Simulation summary

Compound  Functional  Remark  Result
interface between Pb and InP(100)  r2SCAN  -  interfacial energy 0.53 J/m^2
tetragonal Nb4N5(100) on top of tetragonal InGaSb2(001) [zincblende (100)]  r2SCAN+rVV10  this method failed a lab check: work of separation  work per unit area to separate the interface into two free surfaces 1.30 J/m^2
fcc Rh(111) on top of rhombohedral MoS2(0001)  r2SCAN+rVV10  -  smallest cross-interface atomic separation 2.31 angstrom; interfacial dipole shift 0.19 eV
Ti on Ga2AsP(110)  r2SCAN with HSE06 band edges  this method failed a lab check: a barrier's change between two contacts on one III–V crystal; this method failed a lab check: a barrier's change between two nitrides or other such compounds on Si or Ge  electron barrier height 0.89 eV; hole barrier height 0.92 eV
fcc Co(111) on top of rock-salt NiO(100)  r2SCAN+rVV10  -  smallest cross-interface atomic separation 2.01 angstrom; interfacial dipole shift 1.29 eV
rock-salt TbTe(100) on top of trigonal HfS2(0001)  r2SCAN+rVV10  -  smallest cross-interface atomic separation 2.66 angstrom; interfacial dipole shift -1.94 eV
trigonal Se(10-10)/PbFCl-type LaSF(001) heterointerface  r2SCAN+rVV10 with HSE06 band edges  -  valence band offset (film relative to the substrate) 1.64 eV; conduction band offset (film relative to the substrate) 0.86 eV
cubic YPd3(100) on top of cubic CaS(100)  r2SCAN+rVV10  -  smallest cross-interface atomic separation 2.77 angstrom; interfacial dipole shift 0.93 eV
orthorhombic Zr3AlN(021) on top of tetragonal TiGa3(112)  r2SCAN+rVV10  -  work per unit area to separate the interface into two free surfaces 3.17 J/m^2; smallest cross-interface atomic separation 2.51 angstrom; work function difference (film minus the substrate) -0.10 eV
cubic SrHg(110) on top of orthorhombic Ca3VN3(001)  r2SCAN+rVV10  this method failed a lab check: work of separation  work per unit area to separate the interface into two free surfaces 1.16 J/m^2
cubic LuPd(100) contact on TiO2(100) (P4_2/mnm)  r2SCAN+rVV10 with HSE06 band edges  this method failed a lab check: a barrier's change between two metals on one substrate  electron barrier height 0.48 eV; hole barrier height 2.89 eV
TaB on AlN(000-1)  r2SCAN  -  interfacial energy 3.25 J/m^2